chalcopyrite CuAlSe2 in I-42d / r2SCAN / max. principal κ_L (300 K, BTE, r2SCAN): 6.12 W m-1 K-1